alpha-quartz SiO2 [P3221], interstitial F, net spin 0 μB at charge +1 and 1 μB at charge 0, in a metastable form at charge 0; DFT-HSE06 (remark: the same atoms are lower as another defect; a lower electronic state was found; such barriers missed their lab check, and real ones can be far lower); Marcus capture barrier (electron capture at charge +1) 0.72 eV; classical capture barrier from the configuration-coordinate curves (hole capture at charge 0) 0.34 eV; Marcus capture barrier (hole capture at charge 0) 0.41 eV
cubic BAs [No. 216], Cr on the B site (Cr_B), net spin 3 μB at charge 0 and 4 μB at charge -1; HISS (remark: such barriers missed their lab check, and real ones can be far lower); Marcus capture barrier (electron capture at charge 0) 0.95 eV; Marcus capture barrier (hole capture at charge -1) 1.50 eV
GaN, defect pair of a Be interstitial defect and Li on the Ga site (Be_i–Li_Ga), net spin 1 μB at charge +1 and 0 μB at charge 0; DFT-r2SCAN (remark: it has rearranged away from the named sites; the same atoms are lower as another defect; one charge would lose its carrier to a band; depends on the cell's size; from an extrapolated curve; such barriers missed their lab check, and real ones can be far lower); Marcus capture barrier (hole capture at charge 0) 0.14 eV
sapphire (Al2O3), Al interstitial (Al_i), net spin 1 μB at charge +2 and 0 μB at charge +1; HISS (remark: one charge is never the lowest (negative U); such barriers missed their lab check, and real ones can be far lower); Marcus capture barrier (electron capture at charge +2) 0.03 eV